- the reaction Al(CH3)2* + WCl5* → Al(CH3)2Cl* + WCl4* on W(110): rev-vdW-DF2 (remark: this method puts whole depositions too far uphill) reaction energy (each species adsorbed separately) -0.53 eV
- La,Y-codoped polar orthorhombic (Pca2_1) Hf0.5Zr0.5O2 with La on 3.12% and Y on 3.12% of the cation sites and compensating vacancies on 1.56% of the O sites, fully relaxed, single Hf15Zr15LaYO63 SQS: r2SCAN+rVV10 volume per cation site 33.94 Å³, mean polar displacement of the anions from their fluorite sites 0.279 Å
- Si(100)-(2×1), with one Cl on each dimer atom, C atom (in C4H10AlO; bonded to H, O and 2 C) of reacted AlMe2(OiPr) (split into C4H10AlClO (with Cl from the slab, with no bond to the surface) and CH3 (on Si)), coverage 0.85 per nm²: HSE06 ΔSCF on r2SCAN+rVV10 geometries (remark: its lab check passed, but had no case like this; other products may be lower) core-level C 1s binding energy (from the vacuum level of the adsorbate-free surface, calibrated to one measured line) 291.21 eV
- substitutional F on the O site in amorphous Ga-Zn-O (Ga:Zn = 1:1), O site, d(Ga–O) = 1.80, 1.83 Å and d(Zn–O) = 1.95 Å in the defect-free cell: DD-PBE0 (remark: a learned potential made the glass; not checked against measurements; one site in one model) transition level below conduction band (+1/-1) 0.06 eV
- a-SiO2 surface with OH coverage of 4.1 nm⁻², etch step (*O)2SiF2 + HF(g) + MeOH(g) → (*O)SiF3 + *OH + CH3OH(g) (HF breaking the Si-O back bond, with MeOH as the proton's relay; once the site has reacted with 1 HF), Si site, starting coordination 2 F (1.57, 1.58 Å) + 2 O (1.60, 1.61 Å), rupture of the 1.61 Å bond, lateral cell area 1.45 nm²: r2SCAN+rVV10 (remark: one patch of a glass that a learned potential made; one site of one small amorphous model; the surface is metastable, as it has a lower form) highest occupied level of the slab (before the step, relative to vacuum) -8.03 eV, lowest unoccupied level of the slab (before the step, relative to vacuum) -1.70 eV, highest occupied level of the slab (after the step, with any gaseous product gone, relative to vacuum) -8.17 eV, lowest unoccupied level of the slab (after the step, with any gaseous product gone, relative to vacuum) -1.75 eV
- zinc-blende InP, B at an interstitial site, charge state +1, free-carrier scattering neglected: r2SCAN + T-matrix and Boltzmann transport (remark: this method missed its lab check on dopants that give free carriers; the defect's scattering is probably a little low) lattice thermal conductivity at 300 K (1e17 defects/cm³) 63.1 W/(m K), lattice thermal conductivity at 300 K (1e18 defects/cm³) 56.4 W/(m K), lattice thermal conductivity at 300 K (1e19 defects/cm³) 38.2 W/(m K), lattice thermal conductivity at 300 K (1e20 defects/cm³) 19.8 W/(m K), lattice thermal conductivity at 300 K (1e21 defects/cm³) 8.90 W/(m K)
- substrate-free HfO2 film 5 cation layers thick, cut parallel to the (-111) plane of the monoclinic P21/c crystal, 44 Å² surface cell, 4 × (one O swapped for 2 F) on each of the top and bottom faces: one-shot HSE06 on r2SCAN+rVV10 orbitals and geometries (remark: not checked against measurements; the k-mesh can miss a band edge) electron affinity (from the bulk band edge, mean of both faces) 4.95 eV
- H⁺ + CH2FCHCH + 2e⁻ channel in electron ionization of gaseous CH2FCH=CH2, parent molecule: 3-fluoropropene: CCSD(T)//ωB97X-D3(BJ) thermochemical threshold energy at 0 K 18.34 eV
- TS of the YCl2 + HCl abstraction channel in the gas-phase reaction of H atoms with YCl3, doublet PES: ωB97X-D3(BJ) magnitude of the imaginary frequency 172 cm-1, total Hirshfeld charge on the first reactant's atoms -0.17 e, net spin population on the first reactant's atoms 0.97
- Al adatom on Al/Ti-terminated Cmmm Al2Ti(010), unreconstructed face with the lowest-energy terminating layer, indexed with a < b: DFT-PBEsol (remark: not checked against measurements) effective formation energy (against the bulk, stoichiometric crystal at 300 °C) 0.95 eV
- substrate-free ZrO2 film 12 cation layers thick, cut parallel to the (001) plane of the monoclinic P21/c crystal, clean surface: r2SCAN+rVV10 (remark: the same calculation in HSE06 missed its lab check; the k-mesh can miss a band edge) ionisation energy (from the bulk band edge, mean of both faces) 7.57 eV
- amorphous 1:1:2 indium-gallium-zinc oxide, Ga atom (bonded to 5 O; 2.94 Å from the defect) at interstitial H (charge -1; as a hydroxyl; nearest metals Zn at 2.3 Å, Zn at 2.4 Å, In at 2.5 Å, Ga at 2.6 Å and Ga at 2.8 Å): HSE06 on r2SCAN geometries (remark: such values missed their lab check; a learned potential made the glass; it may ionize in a larger cell; metals trap two of the electrons, and in HSE06 such forms are almost never as stable as charge +1) quadrupole coupling C_Q of ⁷¹Ga -29.5 MHz